Computed values

compound & symmetry & case & theory & remark & result & lab value \\
\hline
D019 trinickel aluminide & - & neutral missing nickel atom (v_Ni), supercell of 24 atoms & LDA & doubtful & total spin moment ms of the cell 2.232 μB & - \\
Mo2SSe3 & Pmc2_1 & nanosheet, thickness 1 layer & LDA & doubtful & electron affinity χ 4.39 eV & - \\
cubic tin dioxide & Pa-3 & substitutional molybdenum impurity at the tin site (Mo_Sn), doped with 25% molybdenum & LDA & doubtful: the moment doesn't fit the electron count, so bands are partly filled on this k-mesh & computed largest spacing between adjacent energy levels near the Fermi level 1.476 eV; computed energy separation between the highest filled and lowest empty states 0.000 eV & undoped SnO2 (rutile, P42/mnm): band gap = 3.5 eV \\
LaNiBi & F-43m & - & PBEsol & - & CBM effective mass 0.46 m0 & - \\
Sr2ZnO3(001) slab & C2/c & 5.9 Å thin film & r2SCAN & - & computed Eg^dir 2.360 eV & - \\
V7Si(100) slab & I4/mmm & 4.2 Å thin film & r2SCAN & - & surface energy σ 2.54 J m⁻² & - \\
LiMgH3(11-20) slab & R-3 & 9.9 Å thin film & vdW-DF-cx & doubtful: it includes the strain energy of another functional's geometry & surface energy σ 0.72 J m⁻² & - \\
MgZrAl(10-10) slab & P-62m & 20.4 Å thin film & PBEsol & - & surface energy σ 1.61 J m⁻² & - \\